First-principles data

When a C atom (in a molecule with no bond to the surface; bonded to H and 2 C; one of 5 alike) of intact adsorbed SiPh(OMe)3 on amorphous SiO2 with 4.1 Si-CH3 groups/nm² (coverage = 0.69/nm2) is calculated with PBEsol ΔSCF on r²SCAN+rVV10 geometries (remark: its lab check passed, but had no case like this; one small patch, and a learned potential made the glass), the core-level C 1s binding energy (from the vacuum level of the adsorbate-free surface, calibrated to one measured line) is 289.14 eV.